Calculated properties

When monoclinic Ni3Sn4 (100) on β-BaCu4S3 (010) is calculated with r2SCAN+rVV10 (remark: this method failed a lab check: work of separation), the work of separation is 1.53 J/m².
We ran r2SCAN+rVV10 on tetragonal AlGaAs2 (112) [zincblende (110)] on perovskite LaLuO3 (100) and found that its work of separation is 1.74 J/m², its shortest distance across is 1.77 Å and its interface dipole is 1.64 eV.
When Ia-3 Lu2O3(110) on I-43d Bi4Si3O12(110) is calculated with r2SCAN+rVV10, the work of separation is 1.53 J/m², the shortest distance across is 2.15 Å and the interface dipole is -0.99 eV.
We ran r2SCAN+rVV10 on orthorhombic Si2CN4 (100) on cubic SnTe (100) and found that its work of separation is 0.71 J/m², its shortest distance across is 2.14 Å and its interface dipole is 1.11 eV.
We ran r2SCAN+rVV10 on fcc Pt (100) on rhombohedral Ba2NF (10-14) (remark: this method failed a lab check: work of separation) and found that its work of separation is 2.45 J/m².
When orthorhombic Sr2SnS4 (010) on cubic Ge (110) is calculated with r2SCAN+rVV10, the work of separation is 0.92 J/m², the shortest distance across is 2.28 Å and the interface dipole is -1.11 eV.
When Co(0001) on TiO2(001) (anatase structure) is calculated with r2SCAN+rVV10 (remark: this method failed a lab check: a work of adhesion's change between two substrates), the work of separation is 1.46 J/m², the work of adhesion (at most twice the metal's surface energy) is 1.46 J/m² and the contact angle is 115 degrees.
We ran r2SCAN+rVV10 on Ia-3 Lu2O3(100) on C2/c LuNbO4(010) and found that its work of separation is 1.67 J/m², its shortest distance across is 2.15 Å and its interface dipole is -0.24 eV.
When orthorhombic PtF4 (010) on triclinic CaGe2O5 (010) is calculated with r2SCAN+rVV10, the work of separation is 1.12 J/m², the shortest distance across is 2.02 Å and the interface dipole is 2.65 eV.
We ran r2SCAN+rVV10 on cubic Ca3BiN (110) on c-BN (110) and found that its work of separation is 0.61 J/m², its shortest distance across is 2.58 Å and its interface dipole is -1.39 eV.
We ran r2SCAN+rVV10 on Fm-3m ZrO2(110) on Cm ScAl3N4(010) [wurtzite (11-20)] and found that its work of separation is 2.12 J/m², its shortest distance across is 1.76 Å and its interface dipole is -0.91 eV.
We ran r2SCAN+rVV10 on Li (110) on top of Co2Si-structured Ni2Si (100) (remark: this method failed its lab check) and found that its work of separation is 2.33 J/m², its work of adhesion (at most twice the metal's surface energy) is 1.10 J/m² and its contact angle is 0 degrees.
We ran r2SCAN+rVV10 on Ru(0001) on MgO(001) (rock salt structure) (remark: this method failed a lab check: a work of adhesion's change between two substrates) and found that its work of separation is 0.85 J/m², its work of adhesion (at most twice the metal's surface energy) is 0.85 J/m² and its contact angle is 137 degrees.
We ran r2SCAN+rVV10 on Fm-3m Ni(100) on Cmcm HfGe2(010) and found that its work of separation is 4.23 J/m², its shortest distance across is 2.41 Å and its contact potential is 1.27 eV.
We ran r2SCAN+rVV10 on monoclinic Nb2Se (001) on orthorhombic AuSn4 (110) and found that its work of separation is 1.13 J/m², its shortest distance across is 2.88 Å and its contact potential is -0.71 eV.
When cubic Nb3Pt (111) on cubic Mg2Sn (111) is calculated with r2SCAN+rVV10 (remark: this method failed a lab check: work of separation), the work of separation is 2.28 J/m².